Computed values

Task: estimate the rev-vdW-DF2 result for a nanosheet of α-GeS (2 ML) (remark: doubtful).
Answer: cleavage energy 0.52 J/m2

Task: estimate the LDA result for a nanosheet of 2H-NbSe2 (layer number N = 1).
Answer: cleavage energy 0.36 J/m2

Q: What does MACE-MPA-0+D3(BJ) (machine-learned potential) give for a nanosheet of Sb2 Se2 Te1 (R3m, #160) (3 ML)?
A: The cleavage energy is 0.44 J/m2.

Task: estimate the PET-OMAD-S+D3(BJ) (machine-learned potential) result for a nanosheet of gamma-GaSe (3 ML).
Answer: cleavage energy 0.51 J/m2

Q: What does PBE+D3(BJ) give for a nanosheet of tetragonal BiOCl (layer number N = 1)?
A: The cleavage energy is 0.42 J/m2.

Task: estimate the rev-vdW-DF2 result for a nanosheet of O2 Pb1 Sn1 (Imma, #74) (layer number N = 1).
Answer: cleavage energy 0.34 J/m2

Task: estimate the SevenNet-l3i5+D3(BJ) (machine-learned potential) result for a nanosheet of ordered In0.5Ga0.5Se (Pm, #6) (2 ML).
Answer: cleavage energy 0.30 J/m2

Task: estimate the PET-OMat-S+D3(BJ) (machine-learned potential) result for a sheet of WMoS4 (Cm) (2 layers).
Answer: cleavage energy 0.52 J/m2